At the r2SCAN+rVV10 with HSE06 band edges level, a Te vacancy in O1 Te1 Zr1 (P4/nmm) (defect formation energy minimized over growth conditions) (remark: further charges may be stable) shows a formation energy with Fermi level at valence band top (charge +2) of -0.05 eV and a formation energy with Fermi level at valence band top (charge 0) of 1.77 eV. According to HSE06 hybrid DFT, Al on Be's site in Ag2BeSiS4 (I-4) has a transition level above valence band (+1/-1) of 3.08 eV and a transition level below conduction band (+1/-1) of 0.31 eV.